Within WC, a sheet of SnBiSbTe4 (-1.5% biaxial strain in its plane) is found to have an ionization potential of 4.79 eV.
A 2D form of Sn₂S₃Se (+6% uniaxial strain along the shortest lattice vector, other dimensions fixed) was studied in LDA, where its ionization potential equals 6.77 eV.
A 2D form of W₂S₃Se (+1.5% uniaxial strain along the shortest lattice vector, other dimensions fixed) was studied in LDA (remark: doubtful), where its ionization potential equals 5.62 eV.
Within LAK, a 2D form of ZrSn₂S₆ is found to have an ionization potential of 7.15 eV.